Calculated properties

Q: What does r2SCAN+SOC give for Al3 As1 Ga1 N2 P1 [Cm, No. 8]?
A: The density of states within about 0.4 eV of the Fermi level is 0.129 states/eV per atom and the energy of mixing from Ga4N2PAs and Al4N2PAs in the I-42m structure is -5.337 meV/atom.

Q: What does PET-OMat-S+D3(BJ) (machine-learned potential) give for CdI2-type SiS2 ([11-20] axis strained uniaxially by -1%)?
A: The lowest optical phonon at the zone centre (negative if imaginary) is 229.8 cm⁻¹.

Q: What does PBEsol give for Mo1 Ni6 Zn1 [P4/mmm, No. 123] (remark: without LO-TO splitting)?
A: The highest zone-center phonon is 290 cm-1.

Task: estimate the LC-ωPBE result for Al3 As2 Li1 Se2 [P-4m2, No. 115].
Answer: calculated band gap 7.23 eV